Computed values

crystal, space group, method, result
B8La2O15, "P2/c, #13", r2SCAN with spin–orbit coupling, r2SCAN+SOC band gap 5.13 eV
AcCrO3, "Pm-3m, #221", hybrid DFT (HSE06), maximum absolute local magnetic moment on Cr (atomic-sphere integration) 2.39 μB